First-principles data

crystal	system	theory	remark	result
clean Pd(111)	Ru atom (bonded to 4 O) of intact adsorbed RuO4, adsorbate coverage of 0.95 per nm²	PBEsol ΔSCF on r2SCAN+rVV10 geometries	its lab check passed, but had no case like this; its calibration, in a metal, may not carry over; less sure for a transition metal in a compound	core-level Ru 3d5/2 binding energy (from the Fermi level, calibrated to one measured line) 282.76 eV
clean Rh(111)	Ru atom (in C5H5Ru; bonded to 5 C, and to 3 Rh of the surface) of reacted RuCp2 (split into C5H5Ru (on Rh) and C5H5 (on Rh)), adsorbate coverage of 1.01 per nm²	PBEsol ΔSCF on r2SCAN+rVV10 geometries	its lab check passed, but had no case like this; its calibration, in a metal, may not carry over; other products may be lower; less sure for a transition metal in a compound	core-level Ru 3d5/2 binding energy (from the Fermi level, calibrated to one measured line) 279.70 eV
Ru(0001) slab with H adatoms in threefold fcc sites at full monolayer coverage	Ru atom (in a molecule with no bond to the surface; bonded to 10 C) of intact adsorbed Ru(EtCp)2, adsorbate coverage of 0.99 per nm²	PBEsol ΔSCF on r2SCAN+rVV10 geometries	its lab check passed, but had no case like this; a charge-transfer final state, so the main line may lie higher; less sure for a transition metal in a compound	core-level Ru 3d5/2 binding energy (from the Fermi level, calibrated to one measured line) 279.83 eV; core-level Ru 3d5/2 binding-energy shift (relative to the substrate's own line) -0.17 eV
clean W(110)	Ru atom (bonded to 4 C, and to 4 W of the surface) of intact adsorbed (benzene)(1,3-cyclohexadiene)ruthenium, adsorbate coverage of 0.88 per nm²	RPBE ΔSCF on r2SCAN+rVV10 geometries	its lab check passed, but had no case like this; partly dissociated, with a bond stretched by over 18%; its calibration, in a metal, may not carry over; less sure for a transition metal in a compound	core-level Ru 3d5/2 binding energy (from the Fermi level, calibrated to one measured line) 279.54 eV
Si(110) surface with each outermost Si atom capped by one H atom	Ru atom (in HO4Ru; bonded to H and 4 O, and to 2 Si of the surface) of reacted RuO4 (split into HO3Ru (with H from the slab, on Si) and O (on Si)), adsorbate coverage of 0.80 per nm²	PBEsol ΔSCF on r2SCAN+rVV10 geometries	its lab check passed, but had no case like this; its calibration, in a metal, may not carry over; other products may be lower; less sure for a transition metal in a compound	core-level Ru 3d5/2 binding energy (from the vacuum level of the adsorbate-free surface, calibrated to one measured line) 285.09 eV
hydroxylated α-Al2O3(0001), with 15.3 bridging OH per nm²	Ru atom (in a molecule with no bond to the surface; bonded to 10 C) of intact adsorbed (benzene)(1,3-cyclohexadiene)ruthenium, coverage 0.73 per nm²	PBEsol ΔSCF on r2SCAN+rVV10 geometries	its lab check passed, but had no case like this; its calibration, in a metal, may not carry over; less sure for a transition metal in a compound	core-level Ru 3d5/2 binding energy (from the vacuum level of the adsorbate-free surface, calibrated to one measured line) 284.40 eV
bare RuAl(110)	surface Ru atom (bonded to 6 Al and 4 Ru, and to Ru of the adsorbate; 0.1 Å above the adsorbate-free surface's top heavy atom) beside intact adsorbed RuCp2, coverage 1.00 per nm²	RPBE ΔSCF on r2SCAN+rVV10 geometries	its lab check passed, but had no case like this; partly dissociated, with a bond stretched by over 18%; its calibration, in a metal, may not carry over; at best metastable, as a reacted form is lower	core-level Ru 3d5/2 binding energy (from the Fermi level, calibrated to one measured line) 278.58 eV
Si₀.₅Ge₀.₅(100)(2×1) surface with one chlorine atom bonded to each end of every dimer	Ru atom (in O3Ru; bonded to 3 O, and to Ge of the surface) of reacted RuO4 (split into O2Ru (on Ge and Si), O (on Ge and Si) and O (on Si)), adsorbate coverage of 0.82 per nm²	PBEsol ΔSCF on r2SCAN+rVV10 geometries	its lab check passed, but had no case like this; one random arrangement of the alloy; its calibration, in a metal, may not carry over; other products may be lower; less sure, as electrons probably drifted into a level that the hole pulls down; less sure for a transition metal in a compound	core-level Ru 3d5/2 binding energy (from the vacuum level of the adsorbate-free surface, calibrated to one measured line) 286.93 eV